Relaxed structures from a DFT study of interstitial W in GaAlSb2 (P-4m2)

They can include metastable forms and reference structures, such as a clean host or a free molecule. Learned potentials proposed many of the starting structures, and made any amorphous part.

A periodic cell (Al12Ga12Sb24W, charge +4), relaxed in r2SCAN+rVV10:
49
Lattice="-4.3383 -8.6766 -6.1288 4.3383 -8.6766 6.1288 -8.6766 4.3383 6.1288" pbc="T T T"
W -4.279 -8.678 -3.172
Al -6.53 -6.495 -3.101
Sb -2.191 -12.986 -1.599
Sb -2.196 -4.396 -1.59
Sb -6.432 -8.672 -1.472
Sb -6.462 -4.36 -1.544
Sb -2.232 -8.692 -1.381
Ga -4.308 -13.019 -0.025
Ga -8.634 -4.328 -0.045
Ga -4.315 -4.341 -0.021
Ga -8.737 -8.653 0.085
Ga -4.297 -8.697 0.248
Sb -0.003 -15.099 1.466
Sb -0.001 -6.507 1.539
Sb -8.638 -6.442 1.518
Sb -8.628 -2.2 1.491
Sb -0.038 -2.25 1.479
Sb -4.322 -2.149 1.453
Sb -4.348 -10.941 1.574
Sb 0.009 -10.839 1.558
Sb -4.349 -6.44 1.556
Al -10.81 -6.449 2.998
Al -10.804 -2.254 2.987
Al -6.467 -2.176 3.033
Al -6.525 -10.869 3.083
Al -2.166 -10.851 3.07
Al -6.502 -6.511 3.086
Al -2.174 -6.516 3.067
Al -2.237 -2.189 3.069
Sb -6.417 0.027 4.533
Sb -6.486 -13.029 4.623
Sb -6.417 -8.696 4.587
Sb -2.165 -8.686 4.59
Sb 2.174 -8.686 4.594
Sb -6.432 -4.327 4.566
Sb -2.133 -4.34 4.597
Ga -8.646 -8.429 5.911
Ga -8.635 -0.213 5.919
Ga -0.001 -8.664 6.084
Ga -4.3 -4.352 6.119
Ga -4.293 -8.679 6.155
Ga -8.492 -4.338 6.153
Sb -4.3 -6.504 7.629
Sb 0.023 -6.517 7.599
Sb -4.292 -2.189 7.624
Al -6.443 -6.523 9.166
Al -2.141 -6.471 9.153
Al -6.454 -2.175 9.151
Ga -4.326 -4.352 12.196

A periodic cell (Al12Ga12Sb24W, charge +4, atomic moments summing to 1.6 μB), relaxed in r2SCAN+rVV10:
49
Lattice="-4.3383 -8.6766 -6.1288 4.3383 -8.6766 6.1288 -8.6766 4.3383 6.1288" pbc="T T T"
W -4.378 -8.666 -3.251
Al -6.513 -6.529 -3.065
Sb -2.182 -13.006 -1.555
Sb -2.184 -4.35 -1.559
Sb -6.439 -4.369 -1.517
Sb -6.389 -8.653 -1.363
Sb -2.2 -8.698 -1.438
Ga -4.302 -13.009 0.018
Ga -8.625 -4.333 -0.032
Ga -4.295 -4.335 0.022
Ga -4.249 -8.667 0.266
Sb 0.046 -15.108 1.441
Sb 0.044 -2.286 1.449
Sb -8.62 -6.457 1.522
Sb -8.635 -2.196 1.503
Sb -4.299 -2.136 1.496
Sb -4.294 -10.914 1.599
Sb 0.031 -10.871 1.592
Sb 0.023 -6.545 1.567
Sb -4.291 -6.435 1.6
Al -10.805 -6.505 3.023
Al -6.469 -2.191 3.045
Al -6.487 -10.855 3.081
Al -2.134 -10.849 3.114
Al -6.481 -6.508 3.091
Al -2.13 -6.484 3.117
Al -10.775 -2.218 3.071
Al -2.167 -2.097 3.065
Sb -6.432 0.017 4.532
Sb -6.46 -13.025 4.613
Sb -6.41 -8.692 4.596
Sb -2.15 -8.671 4.619
Sb 2.177 -8.676 4.601
Sb -6.46 -4.336 4.59
Sb -2.1 -4.279 4.601
Ga -8.633 -8.451 5.938
Ga -8.637 -0.254 5.942
Ga 0.009 -8.669 6.11
Ga -4.289 -4.343 6.091
Ga -4.288 -8.676 6.165
Ga -8.528 -4.383 6.191
Ga -4.445 0.002 6.246
Sb -4.282 -6.489 7.621
Sb 0.04 -6.522 7.629
Sb -4.272 -2.21 7.639
Al -6.414 -6.503 9.174
Al -2.135 -6.475 9.157
Al -6.432 -2.165 9.169
Ga -4.312 -4.394 12.161

A periodic cell (Al12Ga12Sb24W, charge +2, atomic moments summing to 1.5 μB), relaxed in r2SCAN+rVV10:
49
Lattice="-4.3383 -8.6766 -6.1288 4.3383 -8.6766 6.1288 -8.6766 4.3383 6.1288" pbc="T T T"
Al -6.495 -6.577 -3.074
Al -2.225 -10.891 -3.034
Sb -2.144 -8.648 -1.564
Sb -6.445 -4.368 -1.583
Sb -2.139 -13.038 -1.499
Sb -6.549 -8.689 -1.505
Sb -2.163 -4.285 -1.491
Ga -8.626 -4.392 -0.125
Ga -4.36 -8.723 -0.04
Ga -4.337 -4.381 0.025
Ga -0.016 -0.097 -0.016
Sb 0.067 -15.201 1.532
Sb -4.319 -10.875 1.488
Sb 0.011 -10.874 1.52
Sb -4.338 -6.563 1.492
Sb -8.727 -6.521 1.502
Sb -0.002 -6.549 1.519
W -10.86 -4.336 1.497
Sb -8.698 -2.226 1.473
Sb -4.354 -2.197 1.505
Sb -0.045 -2.245 1.563
Al -6.484 -10.806 3.028
Al -2.169 -10.844 3.042
Al -6.51 -6.483 3.038
Al -2.179 -6.538 3.053
Al -6.519 -2.228 3.061
Al -2.232 -2.175 3.113
Al -10.805 -2.094 3.119
Sb -6.511 -13.01 4.534
Sb -6.501 -8.661 4.554
Sb -2.152 -8.699 4.593
Sb 2.168 -8.67 4.608
Sb -6.467 -4.363 4.606
Sb -2.159 -4.373 4.585
Sb -6.528 -0.036 4.559
Ga -8.616 -8.683 6.107
Ga -4.345 -8.695 6.075
Ga -0.005 -8.697 6.139
Ga -8.617 -4.372 6.116
Ga -4.299 -4.382 6.133
Ga -0.002 -4.36 6.11
Ga -8.643 -0.055 6.117
Ga -4.406 -0.056 6.11
Sb -4.315 -6.553 7.642
Sb 0.029 -6.52 7.632
Sb -4.334 -2.208 7.648
Al -2.145 -6.552 9.176
Al -6.477 -6.495 9.174
Al -6.495 -2.164 9.18

A periodic cell (Al12Ga12Sb24W), relaxed in r2SCAN+rVV10:
49
Lattice="-4.3383 -8.6766 -6.1288 4.3383 -8.6766 6.1288 -8.6766 4.3383 6.1288" pbc="T T T"
Ga -4.336 -8.669 -6.116
Al -2.182 -10.838 -3.054
Al -6.498 -6.53 -3.048
Sb -2.173 -12.998 -1.514
Sb -6.528 -8.678 -1.513
Sb -2.146 -8.656 -1.544
Sb -6.521 -4.349 -1.508
Sb -2.166 -4.349 -1.515
Ga -4.329 -13.018 0.022
Ga -4.339 -8.681 -0.024
Ga -4.331 -4.353 0.021
Ga -8.698 -4.347 -0.022
Sb 0.022 -15.138 1.547
Sb 0.008 -10.854 1.539
Sb -4.335 -10.834 1.519
Sb -8.72 -6.549 1.537
Sb -4.344 -6.525 1.524
Sb 0.009 -6.51 1.523
W -10.844 -4.337 1.466
Sb -4.336 -2.18 1.528
Sb -0.006 -2.188 1.542
Sb -8.687 -2.137 1.505
Al -6.528 -6.48 3.05
Al -6.503 -10.825 3.06
Al -2.177 -10.844 3.076
Al -2.165 -6.51 3.062
Al -10.824 -2.16 3.059
Al -6.52 -2.206 3.06
Al -2.173 -2.159 3.091
Sb -6.55 -13.025 4.527
Sb -6.517 -8.656 4.569
Sb -2.156 -8.674 4.605
Sb 2.182 -8.675 4.62
Sb -6.487 -4.346 4.613
Sb -2.152 -4.342 4.604
Sb -6.519 -0.029 4.574
Ga -8.657 -8.666 6.113
Ga -4.358 -8.666 6.088
Ga 0.006 -8.687 6.14
Ga -8.644 -4.347 6.139
Ga -4.311 -4.342 6.143
Ga -8.658 -0.003 6.124
Ga -4.381 -0.011 6.11
Sb -4.327 -6.522 7.642
Sb -4.338 -2.166 7.649
Sb 0.016 -6.524 7.656
Al -6.484 -6.518 9.204
Al -2.155 -6.546 9.185
Al -6.497 -2.155 9.204

A periodic cell (Al12Ga12Sb24W, charge -2), relaxed in r2SCAN+rVV10 with forces of up to 0.15 eV/Å left:
49
Lattice="-4.3383 -8.6766 -6.1288 4.3383 -8.6766 6.1288 -8.6766 4.3383 6.1288" pbc="T T T"
Al -6.389 -6.563 -3.128
Al -2.233 -10.165 -2.873
Al -2.138 -7.121 -2.929
Sb -2.138 -12.71 -1.6
Sb -2.086 -4.596 -1.63
Sb -6.44 -4.388 -1.556
Sb -6.453 -8.688 -1.538
Sb -2.192 -8.608 -0.772
Ga -8.633 -4.393 -0.138
Ga -4.273 -13.005 -0.035
Ga -4.22 -4.384 -0.045
Ga -4.538 -8.662 0.319
Ga 0.153 -8.644 0.368
W -10.839 -4.362 1.183
Sb -8.789 -2.177 1.443
Sb 0.157 -15.145 1.52
Sb -8.902 -6.581 1.508
Sb -4.306 -2.206 1.483
Sb 0.093 -2.199 1.505
Sb -4.408 -10.92 1.627
Sb 0.099 -10.927 1.648
Sb 0.058 -6.37 1.644
Sb -4.474 -6.409 1.663
Al -6.58 -2.237 2.944
Al -2.095 -2.156 3.021
Al -6.612 -10.868 3.057
Al -2.16 -10.855 3.077
Al -2.193 -6.486 3.078
Al -6.739 -6.431 3.054
Sb -6.542 -13.089 4.411
Sb -6.559 -8.654 4.516
Sb 2.202 -8.658 4.522
Sb -6.509 -0.051 4.462
Sb -2.145 -8.675 4.584
Sb -6.63 -4.307 4.631
Sb -2.162 -4.311 4.603
Ga -4.385 -8.714 6.033
Ga -4.364 0.02 6.008
Ga -8.683 -8.654 6.1
Ga 0.051 -8.704 6.092
Ga 4.281 -8.69 6.079
Ga -4.379 -4.335 6.078
Ga -8.636 0.007 6.062
Sb -4.335 -6.543 7.552
Sb 0.088 -6.54 7.598
Sb -4.381 -2.138 7.566
Al -2.139 -6.568 9.056
Al -6.389 -6.64 9.266
Al -6.441 -1.981 9.267

A periodic cell (Al12Ga12Sb24W, charge +6), relaxed in r2SCAN+rVV10:
49
Lattice="-4.3383 -8.6766 -6.1288 4.3383 -8.6766 6.1288 -8.6766 4.3383 6.1288" pbc="T T T"
W -4.352 -8.676 -3.11
Al -6.548 -6.436 -3.086
Sb -2.223 -13.036 -1.532
Sb -2.188 -8.683 -1.523
Sb -6.466 -8.635 -1.478
Sb -6.483 -4.329 -1.506
Sb -2.229 -4.311 -1.5
Ga -8.663 -4.327 -0.033
Ga -4.359 -4.314 0.035
Ga -4.312 -8.688 0.179
Sb 0.028 -15.174 1.481
Sb -4.337 -10.907 1.544
Sb -8.649 -6.458 1.504
Sb -4.361 -6.459 1.543
Sb -8.649 -2.189 1.488
Sb -0.044 -2.186 1.485
Sb -4.366 -2.127 1.507
Sb -0.024 -10.882 1.622
Sb -0.024 -6.496 1.599
Al -10.812 -6.563 3.028
Al -6.515 -10.842 3.063
Al -2.206 -10.822 3.105
Al -6.528 -6.576 3.088
Al -2.21 -6.515 3.093
Al -6.521 -2.191 3.062
Al -2.253 -2.207 3.086
Al -10.758 -2.115 3.062
Sb -6.476 0.032 4.518
Sb -6.468 -13.013 4.592
Sb -6.44 -8.725 4.628
Sb -2.189 -8.667 4.624
Sb 2.109 -8.668 4.606
Sb -6.483 -4.368 4.551
Sb -2.166 -4.341 4.623
Ga -8.666 -8.441 5.938
Ga -8.657 -0.244 5.941
Ga -0.039 -8.661 6.12
Ga -4.341 -4.381 6.109
Ga -0.017 -4.344 6.132
Ga -4.313 -8.663 6.166
Ga -8.409 -4.361 6.298
Ga -4.559 -0.021 6.287
Sb -4.325 -6.504 7.64
Sb 0.002 -6.511 7.621
Sb -4.296 -2.235 7.627
Al -2.167 -6.464 9.148
Al -6.448 -6.498 9.188
Al -6.452 -2.171 9.166
Ga -4.334 -4.353 12.088

A periodic cell (Al12Ga12Sb24W, charge +6, atomic moments summing to 1.8 μB), relaxed in r2SCAN+rVV10:
49
Lattice="-4.3383 -8.6766 -6.1288 4.3383 -8.6766 6.1288 -8.6766 4.3383 6.1288" pbc="T T T"
Al -6.515 -6.574 -3.068
Al -2.198 -10.931 -2.991
Al -2.135 -6.406 -3.006
Sb -6.44 -4.352 -1.58
Sb -6.554 -8.674 -1.472
Sb -2.163 -8.658 -1.549
Sb -2.168 -4.262 -1.461
Sb -2.151 -13.08 -1.448
Ga -8.609 -4.375 -0.111
Ga -4.381 -8.683 -0.041
Ga -4.359 -4.361 0.018
Sb 0.041 -15.185 1.535
Sb -4.325 -10.833 1.518
Sb -0.007 -10.83 1.549
Sb -8.724 -6.516 1.514
Sb -4.341 -6.538 1.523
Sb -0.028 -6.526 1.533
W -10.83 -4.333 1.529
Sb -8.674 -2.21 1.489
Sb -4.343 -2.18 1.521
Sb -0.01 -2.139 1.534
Al -6.49 -10.794 3.049
Al -6.515 -6.469 3.043
Al -2.188 -10.813 3.051
Al -2.188 -6.52 3.061
Al -6.494 -2.246 3.071
Al -2.209 -2.128 3.09
Sb -6.513 -13.017 4.578
Sb -2.172 -8.673 4.64
Sb 2.104 -8.657 4.602
Sb -6.493 -8.633 4.6
Sb -2.151 -4.331 4.588
Sb -6.53 -0.059 4.592
Sb -6.46 -4.367 4.653
Ga -0.024 -8.669 6.146
Ga 4.277 -8.672 6.054
Ga -8.615 -8.638 6.115
Ga -4.353 -8.649 6.103
Ga -8.625 -4.34 6.1
Ga -4.279 -4.344 6.119
Ga -0.031 -4.329 6.11
Ga -4.411 -0.052 6.112
Ga -8.643 -0.023 6.12
Sb -4.306 -6.495 7.675
Sb 0.02 -6.485 7.662
Sb -4.325 -2.194 7.68
Al -6.51 -2.163 9.145
Al -2.144 -6.569 9.191
Al -6.483 -6.49 9.155

A periodic cell (Al12Ga12Sb24W, charge -1, atomic moments summing to 0.6 μB), relaxed in r2SCAN+rVV10:
49
Lattice="-4.3383 -8.6766 -6.1288 4.3383 -8.6766 6.1288 -8.6766 4.3383 6.1288" pbc="T T T"
Al -2.177 -10.758 -3.029
Al -6.483 -6.538 -3.04
Sb -2.168 -12.97 -1.524
Sb -6.485 -8.679 -1.49
Sb -2.146 -8.65 -1.46
Sb -2.146 -4.372 -1.516
Sb -6.493 -4.348 -1.504
Ga -8.706 -4.361 -0.069
Ga -4.321 -13.036 0.026
Ga -4.307 -4.344 0.027
Ga -4.31 -8.675 0.062
Ga 0.016 -8.664 0.079
W -10.843 -4.337 1.403
Sb -4.349 -10.866 1.537
Sb 0.026 -10.866 1.546
Sb -8.742 -6.56 1.51
Sb 0.017 -6.465 1.546
Sb -4.335 -2.179 1.538
Sb 0.006 -2.168 1.546
Sb -8.712 -2.145 1.487
Sb 0.033 -15.14 1.551
Sb -4.37 -6.488 1.563
Al -6.531 -10.847 3.031
Al -6.546 -2.21 3.047
Al -2.169 -10.854 3.07
Al -6.573 -6.471 3.058
Al -2.167 -6.494 3.068
Al 2.181 -6.475 3.093
Al -10.829 -2.227 3.081
Al -2.156 -2.148 3.097
Sb -6.535 -13.036 4.484
Sb -6.531 -8.674 4.548
Sb -2.146 -8.674 4.591
Sb 2.197 -8.677 4.599
Sb -6.532 -4.339 4.627
Sb -2.151 -4.335 4.617
Sb -6.522 -0.021 4.552
Ga -8.656 -12.998 6.11
Ga -8.66 -8.671 6.118
Ga -4.362 -8.684 6.067
Ga 0.023 -8.694 6.134
Ga -4.333 -4.352 6.123
Ga -8.643 0.028 6.135
Ga -4.369 -0.021 6.086
Sb -4.349 -6.537 7.612
Sb -4.362 -2.178 7.625
Sb 0.026 -6.537 7.657
Al -2.171 -6.546 9.142
Al -6.479 -6.538 9.218

A periodic cell (Al12Ga12Sb24W, charge +1, atomic moments summing to 0.8 μB), relaxed in r2SCAN+rVV10:
49
Lattice="-4.3383 -8.6766 -6.1288 4.3383 -8.6766 6.1288 -8.6766 4.3383 6.1288" pbc="T T T"
Al -2.202 -10.886 -3.056
Al -6.495 -6.572 -3.08
Sb -2.151 -8.664 -1.572
Sb -6.493 -4.378 -1.558
Sb -2.137 -13.033 -1.5
Sb -6.543 -8.698 -1.515
Sb -2.181 -4.35 -1.514
Ga -4.353 -8.725 -0.041
Ga -4.348 -4.378 0.015
Ga -8.649 -4.339 -0.037
Ga -0.04 -0.075 0.008
Sb 0.052 -15.194 1.517
Sb -4.324 -10.871 1.503
Sb 0.014 -10.854 1.519
Sb -4.333 -6.561 1.493
Sb -8.723 -6.538 1.504
Sb 0.012 -6.532 1.512
W -10.85 -4.353 1.461
Sb -4.346 -2.197 1.506
Sb -8.659 -2.146 1.477
Sb -0.026 -2.233 1.555
Al -6.515 -6.492 3.025
Al -2.165 -6.533 3.044
Al -10.782 -2.144 3.049
Al -2.167 -10.858 3.054
Al -6.483 -10.844 3.056
Al -6.507 -2.219 3.059
Al -2.209 -2.181 3.095
Sb -6.502 -8.666 4.549
Sb -6.537 -13.044 4.562
Sb -2.151 -8.694 4.585
Sb 2.166 -8.689 4.603
Sb -6.47 -4.366 4.595
Sb -2.157 -4.37 4.586
Sb -6.523 -0.043 4.574
Ga -8.611 -8.673 6.121
Ga -4.345 -8.661 6.065
Ga -0.004 -8.698 6.135
Ga -8.628 -4.353 6.107
Ga -4.304 -4.372 6.134
Ga 0.006 -4.36 6.117
Ga -8.664 -0.032 6.111
Ga -4.391 -0.047 6.118
Sb -4.325 -6.538 7.644
Sb 0.016 -6.527 7.637
Sb -4.324 -2.204 7.652
Al -2.154 -6.563 9.183
Al -6.485 -6.529 9.191
Al -6.489 -2.168 9.19

A periodic cell (Al12Ga12Sb24W, charge +3, atomic moments summing to 2.3 μB), relaxed in r2SCAN+rVV10:
49
Lattice="-4.3383 -8.6766 -6.1288 4.3383 -8.6766 6.1288 -8.6766 4.3383 6.1288" pbc="T T T"
Al -6.505 -6.576 -3.062
Al -2.173 -10.946 -2.992
Sb -2.172 -8.676 -1.558
Sb -6.448 -4.362 -1.587
Sb -2.159 -13.098 -1.477
Sb -6.554 -8.687 -1.501
Sb -2.168 -4.286 -1.489
Ga -8.615 -4.396 -0.112
Ga -4.392 -8.707 -0.013
Ga -4.348 -4.373 0.029
Sb 0.053 -15.206 1.528
Sb -4.323 -10.872 1.494
Sb 0 -10.867 1.513
Sb -8.712 -6.538 1.51
Sb -4.337 -6.547 1.5
Sb -0.022 -6.537 1.501
W -10.825 -4.356 1.537
Sb -8.664 -2.218 1.474
Sb -4.329 -2.188 1.501
Sb 0.006 -2.161 1.53
Al -6.487 -10.821 3.039
Al -2.175 -10.839 3.04
Al -6.497 -6.491 3.053
Al -2.18 -6.538 3.056
Al -6.481 -2.247 3.07
Al -2.2 -2.158 3.101
Al -10.792 -2.095 3.115
Sb -6.532 -13.036 4.555
Sb -6.5 -8.673 4.558
Sb -2.165 -8.7 4.591
Sb 2.108 -8.688 4.58
Sb -6.461 -4.373 4.613
Sb -2.139 -4.362 4.564
Sb -6.529 -0.052 4.564
Ga -8.613 -8.673 6.103
Ga -4.349 -8.672 6.077
Ga -0.034 -8.688 6.148
Ga 4.271 -8.691 6.053
Ga -8.619 -4.367 6.1
Ga -4.278 -4.366 6.111
Ga -0.02 -4.357 6.125
Ga -4.407 -0.072 6.108
Ga -8.642 -0.033 6.116
Sb -4.304 -6.528 7.636
Sb 0.029 -6.516 7.639
Sb -4.328 -2.215 7.652
Al -6.479 -6.513 9.148
Al -6.508 -2.187 9.149
Al -2.141 -6.576 9.177

A periodic cell (Al12Ga12Sb24W, charge +5, atomic moments summing to 0.8 μB), relaxed in r2SCAN+rVV10 with forces of up to 0.15 eV/Å left:
49
Lattice="-4.3383 -8.6766 -6.1288 4.3383 -8.6766 6.1288 -8.6766 4.3383 6.1288" pbc="T T T"
W -4.325 -8.676 -3.175
Al -6.532 -6.486 -3.102
Sb -2.191 -13.013 -1.58
Sb -2.195 -4.35 -1.557
Sb -6.419 -8.652 -1.461
Sb -2.215 -8.689 -1.457
Sb -6.455 -4.355 -1.541
Ga -8.629 -4.327 -0.051
Ga -4.318 -4.329 -0.009
Ga -4.29 -8.697 0.231
Sb 0.032 -15.128 1.461
Sb -8.638 -6.448 1.502
Sb -4.35 -6.441 1.55
Sb -8.634 -2.195 1.481
Sb -0.04 -2.231 1.471
Sb -4.333 -2.142 1.467
Sb -4.333 -10.939 1.562
Sb 0.002 -10.852 1.578
Sb -0.009 -6.5 1.562
Al -10.81 -6.502 3.009
Al -10.772 -2.189 3.028
Al -6.485 -2.183 3.035
Al -6.515 -10.859 3.07
Al -2.172 -10.838 3.081
Al -6.515 -6.54 3.085
Al -2.187 -6.516 3.076
Al -2.243 -2.183 3.074
Sb -6.427 0.031 4.513
Sb -6.467 -13.024 4.608
Sb -6.416 -8.711 4.601
Sb -2.163 -8.678 4.602
Sb 2.165 -8.674 4.59
Sb -6.449 -4.341 4.556
Sb -2.135 -4.334 4.6
Ga -8.644 -8.438 5.92
Ga -8.628 -0.229 5.92
Ga 0.002 -8.669 6.085
Ga -4.307 -4.369 6.101
Ga 0.023 -4.349 6.105
Ga -4.29 -8.671 6.154
Ga -8.459 -4.342 6.204
Ga -4.458 0.004 6.235
Sb -4.299 -6.503 7.625
Sb 0.022 -6.52 7.598
Sb -4.281 -2.212 7.61
Al -2.142 -6.464 9.142
Al -6.442 -2.174 9.142
Al -6.434 -6.506 9.163
Ga -4.314 -4.356 12.148

A periodic cell (Al12Ga12Sb24W, charge +1, atomic moments summing to 0.8 μB), relaxed in r2SCAN+rVV10 with forces of up to 0.21 eV/Å left:
49
Lattice="-4.3383 -8.6766 -6.1288 4.3383 -8.6766 6.1288 -8.6766 4.3383 6.1288" pbc="T T T"
Al -2.204 -10.915 -3.055
Al -6.462 -6.524 -3.036
Al -2.178 -6.54 -3.049
Sb -2.127 -13.048 -1.519
Sb -6.473 -8.71 -1.472
Sb -2.188 -8.723 -1.493
Sb -2.156 -4.383 -1.483
Sb -6.505 -4.343 -1.513
W -4.353 -10.898 -1.422
Ga -8.67 -4.324 0.022
Ga -4.332 -4.227 0.014
Ga -8.676 -8.689 0.065
Ga -0.009 -8.719 0.051
Ga -4.314 -8.472 0.071
Sb 0.009 -15.173 1.538
Sb -4.341 -10.697 1.505
Sb -8.696 -6.488 1.546
Sb -0.008 -6.536 1.536
Sb -0.029 -2.171 1.52
Sb 0.03 -10.861 1.576
Sb -4.349 -6.361 1.591
Sb -8.673 -2.168 1.552
Sb -4.347 -2.081 1.563
Al -2.163 -10.854 3.061
Al 2.196 -10.887 3.124
Al -6.515 -10.843 3.062
Al 2.128 -6.551 3.097
Al -6.542 -6.506 3.109
Al -2.148 -6.512 3.09
Al -6.519 -2.159 3.104
Al -2.165 -2.233 3.079
Sb -6.494 -12.996 4.618
Sb -6.5 -8.684 4.617
Sb -2.187 -8.684 4.617
Sb 2.171 -8.705 4.641
Sb -6.537 -4.334 4.632
Sb -2.274 -4.346 4.629
Sb -6.481 0.012 4.629
Ga -8.66 -12.979 6.147
Ga -0.011 -8.614 6.13
Ga -0.024 -4.379 6.129
Ga -8.644 -8.655 6.171
Ga -4.345 -8.677 6.16
Ga -4.41 -4.329 6.216
Ga -8.651 -0.039 6.16
Sb -4.34 -6.517 7.683
Sb 0.006 -6.468 7.699
Sb -4.374 -2.164 7.707
Al -2.184 -6.487 9.232

A periodic cell (Al12Ga12Sb24W, charge +1, atomic moments summing to 0.8 μB), relaxed in r2SCAN+rVV10:
49
Lattice="-4.3383 -8.6766 -6.1288 4.3383 -8.6766 6.1288 -8.6766 4.3383 6.1288" pbc="T T T"
Al -6.532 -6.495 -3.09
Sb -2.134 -13.022 -1.511
Sb -2.17 -8.661 -1.534
Sb -6.507 -8.647 -1.539
Sb -6.508 -4.332 -1.545
Sb -2.185 -4.322 -1.541
Ga -4.339 -13.014 0.018
Ga -8.667 -8.63 -0.004
Ga -4.343 -8.644 -0.011
Ga -8.661 -4.295 0
Ga -4.349 -4.325 -0.004
Ga 0.012 -12.847 0.067
Sb -0.01 -15.07 1.495
Sb -4.369 -10.814 1.507
Sb -8.678 -6.472 1.497
Sb -4.35 -6.49 1.52
Sb -0.017 -6.427 1.536
Sb -8.659 -2.165 1.539
Sb -4.343 -2.163 1.52
Sb 0.007 -2.122 1.533
Sb -0.022 -10.717 1.566
Al -6.552 -10.873 3.042
Al -6.532 -6.508 3.049
Al -10.836 -2.157 3.043
Al -2.219 -10.83 3.078
Al 2.156 -6.55 3.058
Al -10.804 -6.493 3.061
Al -2.193 -6.479 3.069
Al -6.489 -2.18 3.084
Al -2.183 -2.131 3.064
Sb -6.482 -13.025 4.567
W -8.701 -10.85 4.648
Sb -6.542 -8.689 4.601
Sb -2.204 -8.654 4.595
Sb 2.068 -8.666 4.614
Sb -6.502 -4.349 4.61
Sb -2.151 -4.306 4.592
Sb -6.51 -0.005 4.61
Ga -4.359 -8.704 6.138
Ga -4.321 -4.355 6.126
Ga -8.673 -4.244 6.119
Ga -8.686 0.061 6.109
Ga -0.081 -8.649 6.187
Sb -4.361 -6.519 7.625
Sb -4.387 -2.154 7.625
Sb -0.041 -6.483 7.672
Al -6.492 -6.487 9.191
Al -2.223 -6.531 9.184
Ga -4.358 -4.355 12.226

A periodic cell (Al12Ga12Sb24W, charge -1, atomic moments summing to 0.7 μB), relaxed in r2SCAN+rVV10:
49
Lattice="-4.3383 -8.6766 -6.1288 4.3383 -8.6766 6.1288 -8.6766 4.3383 6.1288" pbc="T T T"
Ga -4.303 -8.67 -6.009
Al -2.135 -10.832 -2.992
Al -6.512 -6.51 -3.044
Sb -2.107 -13.027 -1.498
Sb -6.523 -8.655 -1.477
Sb -2.124 -8.644 -1.489
Sb -6.482 -4.335 -1.512
Sb -2.18 -4.286 -1.481
Ga -4.298 -13.023 0.017
Ga -4.317 -8.667 0.013
Ga -8.683 -4.357 -0.006
Ga -4.335 -4.317 0.066
Ga 0.013 -4.318 0.127
Sb -4.299 -10.845 1.527
Sb -8.69 -6.502 1.535
Sb -4.316 -6.507 1.549
Sb 0.066 -6.517 1.546
Sb -8.692 -2.149 1.458
Sb 0.039 -15.171 1.568
Sb 0.126 -10.867 1.563
Sb -4.37 -2.15 1.575
Sb -0.008 -2.151 1.695
Al -6.53 -10.899 3.006
Al -2.093 -10.866 3.039
Al -6.509 -6.511 3.057
Al -2.129 -6.493 3.073
Al -10.777 -2.12 3.108
Al -6.584 -2.126 3.05
Al -2.206 -2.134 3.116
Sb -6.529 -8.724 4.523
Sb -6.489 -13.042 4.563
Sb -2.097 -8.699 4.566
Sb 2.186 -8.692 4.633
Sb -6.533 -4.317 4.551
Sb -2.124 -4.314 4.59
Sb -6.513 0.04 4.57
W -8.642 2.188 4.812
Ga -4.325 -8.72 5.98
Ga -4.332 -4.355 6.026
Ga -4.379 0.016 6.149
Ga -8.621 -8.679 6.154
Ga 0.03 -8.664 6.185
Ga -8.634 -4.359 6.166
Sb -4.345 -6.549 7.467
Sb -4.337 -2.212 7.589
Sb -0.039 -6.491 7.703
Al -2.309 -6.506 9.148
Al -6.309 -6.498 9.216
Al -6.419 -2.188 9.229
